First-principles data

Task: estimate the r2SCAN-D4//ωB97X-D3(BJ) result for the gas-phase dissociative electron attachment e⁻ + HfCpMe3 → HfCpMe2 + CH3⁻ (remark: not checked against measurements).
Answer: 0 K thermochemical limit for the reaction 3.30 eV

Q: What does r2SCAN-D4//ωB97X-D3(BJ) give for fragmentation of a free PdS molecule into atomic palladium and the S⁻ anion upon electron capture (remark: not checked against measurements)?
A: The 0 K thermochemical limit for the reaction is 1.20 eV.